Computed values

| Compound | Functional | Remark | Result |
|---|---|---|---|
| Pb solute in Cu under +1.5 GPa at T = 300 °C | GGA-PBEsol | positive pressure is hydrostatic tension | relaxation volume of the solute 13.5 Å³; attempt frequency ν_0 2.24 THz |
| In solute in Ag under −0.5 GPa at T = 400 °C | VASP (PBE) | positive pressure is hydrostatic tension | relaxation volume of the solute 4.04 Å³; attempt frequency ν_0 1.70 THz; activation energy for solute diffusion 1.44 eV; common logarithm of the diffusion constant of the solute in cm²/sec -12.53 |
| Nb solute in Cu under +1.5 GPa at T = 465 °C | VASP (PBE) | positive pressure is hydrostatic tension | relaxation volume of the solute 9.27 Å³; attempt frequency ν_0 5.13 THz; activation energy for solute diffusion 1.63 eV; common logarithm of the diffusion constant of the solute in cm²/sec -13.01 |
| Au solute in Cu under +0.6 GPa at T = 350 °C | Our DFT code (LDA) | positive pressure is hydrostatic tension | relaxation volume of the solute 6.80 Å³; attempt frequency ν_0 2.70 THz; activation energy for solute diffusion 2.08 eV; common logarithm of the diffusion constant of the solute in cm²/sec -19.09 |
| Sn solute in Cu under +0.8 GPa at T = 200 °C | GGA-PBEsol | positive pressure is hydrostatic tension | relaxation volume of the solute 10.0 Å³; attempt frequency ν_0 3.15 THz |
| Ta in Cu at 410 °C | VASP (PBE) | - | relaxation volume of the solute 8.42 Å³; attempt frequency ν_0 3.97 THz; activation energy for solute diffusion 1.75 eV; common logarithm of the diffusion constant of the solute in cm²/sec -15.02 |
| Hf in Ag at 750 °C and +1 GPa | VASP (PBE) | positive pressure is hydrostatic tension | relaxation volume of the solute 2.10 Å³; attempt frequency ν_0 2.88 THz; activation energy for solute diffusion 1.57 eV; common logarithm of the diffusion constant of the solute in cm²/sec -9.827 |